| Crystal | Symmetry | Functional | Density of states within about 0.4 eV of the Fermi level [states/eV per atom] |
|---|---|---|---|
| Ge4 Pb1 Si4 Sn3 | P1, triclinic | WC | 0.079 |